Computed values

Within r2SCAN, Pd3AuP8 in R-3 is found to have an interband ε2 (0.5 eV) of 5.9, an interband ε2 (0.75 eV) of 6.8, an interband ε2 (1 eV) of 11, an interband ε2 (1.25 eV) of 24, an interband ε2 (1.5 eV) of 27 and an interband ε2 (2 eV) of 23.
Within r2SCAN, CaAg<sub>12</sub> in I4/mmm is found to have an interband ε2 (0.5 eV) of 75, an interband ε2 (0.75 eV) of 59, an interband ε2 (1 eV) of 27, an interband ε2 (1.25 eV) of 12, an interband ε2 (1.5 eV) of 7.2 and an interband ε2 (2 eV) of 3.1.
ScHf<sub>2</sub>Sb in Cmcm was studied in r2SCAN, where its interband ε2 (3 eV) equals 14 and its interband ε2 (5 eV) equals 11.
Within r2SCAN, CaCu<sub>5</sub> in P6/mmm is found to have an interband ε2 (3 eV) of 7.1 and an interband ε2 (5 eV) of 4.4.